DFT results

amorphous phase of CaSi, formed by rapid cooling of the melt / PBEsol (remark: a learned potential made the glass) / min. Ca–Ca NN distance 3.16 angstrom / Ca–Si distance of closest approach 2.76 angstrom / min. Si–Si NN distance 2.28 angstrom